DFT results

## gallium(III) phosphide (GaP) in F-43m, Cu_Ga substitutional defect at a 30° Shockley partial with P core, Burgers vector 1/6⟨112⟩, line along ⟨110⟩, glide plane (111), core structure: glide set, with its core atoms paired along the line, one defect per 15.4 Å of line
r²SCAN results
shortest interatomic distance to Cu at the core in charge state -2: 2.29 angstrom
Löwdin charge on Cu at the dislocation core in charge state -2: 0.76 e
distance of the lowest-energy site from the dislocation core centre, charge state -2: 1.7 angstrom
excess Voronoi cell volume in the defect-free core at its preferred segregation site (charge state -2): 9.5 %